Simulation summary

ScInN2 (P3m1, #156) was studied in DFT-PBEsol, where its static permittivity equals 13.1.
CsRbPtCl6 (F-43m, #216) was studied in DFT-PBEsol, where its static permittivity equals 6.2.
Within DFT-PBE, Mg2SnSiO6 (R3, #146) is found to have a static permittivity of 11.2.
Within DFT-PBE, TiGeAs2O (P21, #4) (remark: doubtful) is found to have a static permittivity of 35.1.
PbCdF4 (R-3m, #166) was studied in DFT-PBE (remark: doubtful), where its static permittivity equals 17.9.
Ce2SnSiO8 (I-4m2, #119) was studied in DFT-PBE, where its static permittivity equals 43.4.
Cu4Br3Cl (P-43m, #215) was studied in DFT (r2SCAN) (remark: doubtful), where its static permittivity equals 7.3.
Bi4O4BrCl3 (I4mm, #107) was studied in PBE+D3(BJ), where its static permittivity equals 41.7.
AlInN2 (Cm, #8) was studied in DFT-PBE, where its static permittivity equals 11.3.
Within DFT-PBEsol, YScTaNbO8 (P2) is found to have a static permittivity of 27.5.
In3Al2GaN6 (P31m, #157) was studied in DFT-PBEsol (remark: doubtful), where its static permittivity equals 11.5.
Measurements on CsBr (Pm-3m) find a static permittivity of 6.51 (298 K, at 1 MHz). Within DFT-PBEsol, CsCl-type cesium bromide (Pm-3m, #221) is found to have a static permittivity of 8.0.
Ga2AlPAs2 (P3m1, #156) was studied in DFT-PBE (remark: doubtful), where its static permittivity equals 14.2.
When LiNbO3 (R3c) is measured, the static permittivity is 28 (single crystal, along polar axis). ferroelectric LN (R3c, #161) was studied in DFT-PBEsol, where its static permittivity equals 38.4.
In experiments on Al2MgO4 (Fd-3m), the static permittivity is 8.4 (spinel, single crystal, 298 K, at 1 MHz). Within DFT-PBE, Al2MgO4 spinel (Fd-3m, #227) is found to have a static permittivity of 8.5.
Within DFT-PBEsol, ThOSe (P4/nmm) (remark: doubtful) is found to have a static permittivity of 24.9.